First-principles data

Compound  Space group  Theory  ΔH_f [eV/atom]  lab value
W2C  I4/mcm  r²SCAN  0.4  W2C (P-3m1): formation enthalpy -26.4 kJ/mol, or -0.0912 eV/atom (298 K)
LaNi3Zn2  Cmmm  r²SCAN+rVV10  -0.3  -